Formula & Case & Method & Remark & ⟨q$_{Bader}$⟩, added I, CN_Ru = 2 [e] & ⟨d(I–Ru)⟩ for added I bonded to 2 Ru [Å] \\
\hline
initially bare Ru(10-10), after adsorbing 1.1 I per nm² & 0.92 nm² cell & r²SCAN+rVV10 & r2SCAN+rVV10's magnetism here may be an artefact & -0.24 & 2.675 \\